Calculations on the reaction Mo(CO)6 → Mo(CO)5* + CO* at a full inhibitor layer of methanethiol (bound by MeSH → CH3S* + ½ H2; 7.8 per nm²) on clean molybdenum (110) surface (1.54 nm² cell) with optB88-vdW//r2SCAN+rVV10 (remark: not checked against measurements) yield a reaction energy (from the separated reactants to the adsorbed products) of 0.34 eV. Calculations on the bond scission of adsorbed AlHF that gives AlF* and H* on rhodium (111) with optB88-vdW//rev-vdW-DF2 (remark: this method puts whole depositions too far uphill; a bond is so stretched that an adsorbate may be little more than its pieces) yield a reaction energy (each species adsorbed separately) of -0.06 eV. With rev-vdW-DF2, we obtain for the reaction Ru(chd)(CO)* → Ru(chd)* + CO* on Ru(0001) (chd: 1,3-cyclohexadiene) (remark: this method puts whole depositions too far uphill) a reaction energy (each species adsorbed separately) of 0.06 eV. With rev-vdW-DF2, we obtain for the reaction CH2CHNH2* → CH2CHNH* + H* on Al/Ni-terminated NiAl(110) (remark: not checked against measurements) a reaction energy (each species adsorbed separately) of -0.17 eV. With RPBE//r2SCAN+rVV10, we obtain for the reaction O-H* + O-HfCl3* → (O)2HfCl2* + HCl (later ligand exchange; following O-H* + HfCl4 → O-HfCl3* + HCl; the grafted Hf is bonded to one O and two OH of the surface) on hydroxylated α-Al2O3(0001) with 15.3 bridging OH/nm² (1.37 nm² cell) (remark: not checked against measurements) a reaction energy (to the separated products) of 1.44 eV, a reaction energy (to the separated products, at the best site found) of 1.20 eV, a reaction energy (to the adsorbed products, before desorption) of 1.24 eV and a desorption energy of the gaseous product of 0.19 eV. Calculations on the reaction [C6H5S]* + HfCp(NMe2)3 → NMe2* + [C6H5S]Hf(C5H5)(NMe2)2 (HfCp(NMe2)3 = (cyclopentadienyl)tris(dimethylamido)hafnium) at a full inhibitor layer of benzenethiol (bound by PhSH → C6H5S* + ½ H2; 5.4 per nm²) on bare Cu(111) (1.48 nm² cell) with rev-vdW-DF2//r2SCAN+rVV10 (remark: not checked against measurements; a surface atom is drawn up, over an unknown barrier) yield a reaction energy (from the separated reactants to the adsorbed products) of 0.48 eV and a reaction energy (from the separated reactants to the separated products) of 1.98 eV. Calculations on the reaction Si-N + NH3 → Si-NH2 + H-N of one molecule with one Si-N bond in Hf2Si2O5N2 with an amorphous structure (at one 1.72 Å bond picked as typical, with the attacked Si bonded to 2 O and 2 N, and the leaving N to 3 Si at angles of 109° and 128° to the bond) with PBE0-D3(BJ) on r2SCAN+rVV10 geometries (remark: the same calculation in r2SCAN+rVV10 missed its lab check on reaction energies; a learned potential made the glass; other bonds change too; the search is unsure in glasses with a metal; the attacked bond doesn't fully break) yield a reaction energy (from the free gas and the empty glass, negative if favourable) of 1.30 eV. Calculations on the reaction Al(hfac)(CH3)* → Al(CH3)* + hfac* on Al-terminated θ-CuAl2(001) (hfac: hexafluoroacetylacetonate) with rev-vdW-DF2 (remark: this method puts whole depositions too far uphill; the surface itself rearranges) yield a reaction energy (each species adsorbed separately) of 0.45 eV.